| compound | space group | case | method | mean transverse strain [%] |
|---|---|---|---|---|
| YIn2GaO6 | R3 | +1% uniaxial strain along [1-100] | PBE | -0.354 |
| InGa2N3 | P6_3mc | +2% uniaxial strain along [11-20] | r2SCAN | -0.527 |
| KBa4Sb3O | I4/mcm | -1% uniaxial strain along [001] | PBE | 0.269 |
| Zr4Nb2C3N3 | P-3m1 | +2.4% uniaxial strain along [11-20] | PBEsol | -0.580 |
| ZrO2 | P42/nmc | +2% uniaxial strain along [001] | PBEsol | -0.206 |
| Mo3Nb3Al2C4 | P-3m1 | -0.5% uniaxial strain along [11-20] | PBE | 0.133 |
| IrCo2 | P3m1 | +0.5% uniaxial strain along [1-100] | PBE | -0.132 |
| Mo2SSe2Te | P3m1 | -1.5% uniaxial strain along [0001] | PBE+D3(BJ) | 0.106 |